Calculated properties

Calculations on the reaction CoCp(CO)2 → Co(C5H5)(CO)* + CO (CoCp(CO)2 = dicarbonyl(cyclopentadienyl)cobalt) on OH-terminated amorphous HfO2 (6.7 OH nm⁻²) (1.19 nm² periodic slab model) with ωB97M-V//r2SCAN+rVV10 (remark: r2SCAN+rVV10 missed its lab check on barriers; a higher saddle may lie on the way; one patch of a glass that a learned potential made; other bonds change too; the saddle may be that of another motion) yield a barrier height measured from the adsorbed state of 1.19 eV and a TS energy relative to separated reactants of 0.19 eV.
With r2SCAN+rVV10, we obtain for the reaction Hf(OtBu)4 → C16H35HfO4* + H* (by C-H scission, with the H going to the surface's N; Hf(OtBu)4 = tetrakis(tert-butoxo)hafnium) on clean TiN(100) (1.78 nm² periodic slab model) (remark: this method missed its lab check on barriers) a barrier height measured from the adsorbed state of 1.33 eV and a TS energy relative to separated reactants of -2.39 eV.
Calculations on the reaction O-H* + MoO2(acac)2 → O-MoO2(acac)* + Hacac (MoO2(acac)2 = bis(acetylacetonato)dioxomolybdenum) at a full inhibitor layer of (dimethylamino)trimethylsilane (bound by SiMe3(NMe2) + H* → SiC3H9* + C2H7N; 2.7 per nm²), less one molecule per cell, on amorphous Al2O3 with 7.2 OH per nm² (1.11 nm² cell) with HSE06-D3(BJ)//r2SCAN+rVV10 (remark: not checked against measurements; crowded by its periodic images; one patch of a glass that a learned potential made; the slab has a lower form) yield a barrier height measured from the adsorbed state of 0.97 eV.
Calculations on the reaction [C4H9S]* + Ru(EtCp)2 → EtCp* + [C4H9S]Ru(EtCp) (Ru(EtCp)2 = bis(ethylcyclopentadienyl)ruthenium) at a full inhibitor layer of butanethiol (bound by BuSH + NH2* → C4H9S* + NH3; 3.4 per nm²), less one molecule per cell, on NH2/H-terminated Si(100)-(2×1) (one of each per dimer, all NH2 on the same side of the dimer row) (1.18 nm² periodic slab model) with rev-vdW-DF2//r2SCAN+rVV10 (remark: not checked against measurements; a higher saddle may lie on the way; crowded by its periodic images; from a constrained structure, not a true saddle) yield a barrier height measured from the adsorbed state of 3.69 eV.
Calculations on the reaction AlH3(NMe3) → AlH3* + NMe3 (AlH3(NMe3) = trihydrido(trimethylamine)aluminium) on OH-terminated amorphous SiO2 (4.1 OH nm⁻²) (1.45 nm² periodic slab model) with r2SCAN+rVV10 (remark: this method missed its lab check on barriers; one patch of a glass that a learned potential made; the saddle may be that of another motion; the slab has a lower form) yield a barrier height measured from the adsorbed state of 0.93 eV and a TS energy relative to separated reactants of -0.24 eV.
Calculations on the reaction Ru(cymene)(chd·H)* + H2 → Ru(chd·H)(H2)* + cymene (with the co-reactant's H-H bond parted) on hydroxylated monoclinic ZrO2(-111), with 4.5 bridging OH per nm², carrying the product of O-H* + Ru(cymene)(chd) → O-Ru(cymene)(chd·H)* (1.33 nm² periodic slab model) with HSE06-D3(BJ)//r2SCAN+rVV10 (remark: not checked against measurements; a higher saddle may lie on the way; a lower path may exist; the saddle covers only part of the step) yield a barrier height measured from the adsorbed state of 0.72 eV and a TS energy relative to separated reactants of 0.58 eV.
Calculations on the reaction Ru(C5H5)Et(CO)* + H2 → RuHEt(CO)* + CpH on AlN(0001), with NH2 on three in four of the top Al atoms and NH3 on the rest, carrying the product of RuCpEt(CO)2 → Ru(C5H5)Et(CO)* + CO (1.00 nm² periodic slab model) with optB88-vdW//r2SCAN+rVV10 (remark: not checked against measurements; the polar slab has an unscreened field; the precursor's own reaction is doubtful) yield a barrier height measured from the adsorbed state of 0.81 eV, a TS energy relative to separated reactants of 0.68 eV and a net reaction energy with reactants and products at infinite separation of 1.30 eV.
Calculations on the reaction N-H* + Hf(NEtMe)4 → N-Hf(NEtMe)3* + HNEtMe (Hf(NEtMe)4 = tetrakis(ethylmethylamido)hafnium) on a-Si3N4 surface at coverages of 4.3 nm⁻² for F and 4.3 nm⁻² for NH (1.16 nm² periodic slab model) with rev-vdW-DF2//r2SCAN+rVV10 (remark: r2SCAN+rVV10 missed its lab check on barriers; crowded by its periodic images; its edge-sharing tetrahedra may be unusually reactive; one patch of a glass that a learned potential made; the slab has a lower form) yield a barrier height measured from the adsorbed state of 0.61 eV and a TS energy relative to separated reactants of -0.49 eV.
With optB88-vdW//r2SCAN+rVV10, we obtain for the reaction RuCp2 → Ru(C5H5)* + C5H5* (RuCp2 = bis(cyclopentadienyl)ruthenium) on OH-terminated disordered RuO2 layer on Ru(0001) at 3.8 OH/nm², modelling native ruthenium oxide (1.57 nm² periodic slab model) (remark: r2SCAN+rVV10 missed its lab check on barriers; a lower path may exist; a structure isn't fully relaxed; its electronic state is in doubt; one patch of a glass that a learned potential made; the saddle may be that of another motion) a barrier height measured from the adsorbed state of 1.47 eV and a TS energy relative to separated reactants of 0.35 eV.
With optB88-vdW//r2SCAN+rVV10, we obtain for the reaction Ru(acac)2* + H2 → RuH(acac)* + Hacac on amorphous Ta2O5 with 4.7 OH per nm², carrying the product of O-H* + Ru(acac)3 → O-Ru(acac)2* + Hacac (1.27 nm² periodic slab model) (remark: not checked against measurements; a higher saddle may lie on the way; an unconfirmed saddle; one patch of a glass that a learned potential made; the slab has a lower form) a barrier height measured from the adsorbed state of 1.47 eV.
With RPBE//r2SCAN+rVV10, we obtain for the reaction C5H14NSi* → CH2* + C4H12NSi* at a full inhibitor layer of (dimethylamino)trimethylsilane (bound by SiMe3(NMe2) → SiC5H14N* + ½ H2; 2.2 per nm²) on Ru (10-10), bare (0.92 nm² periodic slab model) (remark: r2SCAN+rVV10 missed its lab check on layers' densities and losses; its electronic state is in doubt; r2SCAN+rVV10's magnetism here may be an artefact) a ΔE‡ of 0.21 eV.
Calculations on the reaction [C4H9S]* + Mo(PhEt)2 → [C4H9S]Mo(PhEt)* + PhEt (Mo(PhEt)2 = bis(ethylbenzene)molybdenum) at a full inhibitor layer of butanethiol (bound by BuSH → C4H9S* + ½ H2; 6.1 per nm²) on W (110), bare (1.48 nm² periodic slab model) with rev-vdW-DF2//r2SCAN+rVV10 (remark: not checked against measurements; from a constrained structure, not a true saddle; its electronic state is in doubt) yield a barrier height measured from the adsorbed state of 10.08 eV.